According to r2SCAN+SOC, Li2TlAsI6 (space group No. 148) has a formation energy from the elements of -0.88 eV atom⁻¹.
According to M06-SX, Be3Mg5S6Se2 (space group No. 156) has a calculated minimum direct band gap of 3.861 eV and a hole eff. mass (directional harmonic avg.) of 0.584 m0.